DFT results

formula  symmetry  system  functional  electron affinity χ [eV]
B20 ruthenium monosilicide  -  (110) slab, terminated by Si over RuSi, from the bulk band edges  r²SCAN  4.9
hexagonal perovskite Ba3MgSb2O9  -  (10-10) slab, terminated by Ba2O2 (out of Ba2Sb2O2) over 2 O, 2 Sb (out of Ba2Sb2O2) and 4 O, from the bulk band edges  HSE06  0.7
Sr4Fe4O11  Cmmm  (021) surface, ending in Sr4O4 over O, from the bulk band edges  r2SCAN+U  2.6
monoclinic LaP2 (lanthanum diphosphide)  Cc  (010) slab, terminated by La2P over 2 P, from the bulk band edges  HSE06  2.5
orthorhombic CuBSeS  I2_12_12_1  (011) slab, terminated by S over B, from the bulk band edges  r²SCAN  3.7
monoclinic NiV4S8  C2/m  (31-2) slab, terminated by S over S and 2 V, from the bulk band edges  r²SCAN  5.4
monoclinic AgRu(SO4)2  C2/m  (001) slab, terminated by a half-occupied layer of Ag over O, from the bulk band edges  HSE06  3.6
ternary skutterudite Rh2Ge3Se3  R-3  (01-12) surface, ending in Se over Ge, from the bulk band edges  r²SCAN  4.2